crystal & case & method & remark & log10 of the uptake rate on W(110) over that on SiO2 (150 °C) & log10 of the uptake rate on W(110) over that on SiO2 (250 °C) & log10 of the uptake rate on W(110) over that on SiO2 (350 °C) \\
\hline
bare W(110) versus amorphous SiO2 with 4.1 OH per nm² & initial uptake of (cyclopentadienyl)tris(dimethylamido)hafnium after the inhibitor iodoethane (100 Pa; a full layer wherever it stays), precursor at 10 Pa & transition-state theory on optB88-vdW//r2SCAN+rVV10 (no better than guessing on published processes) & r2SCAN+rVV10 missed its lab check on sticking probabilities; first steps on ideal surfaces, not a film's selectivity; one patch of a glass that a learned potential made; the slab has a lower form; this approach missed its lab check on selectivity; uptake on W(110) is rough & -8.9 & -9.3 & -9.6 \\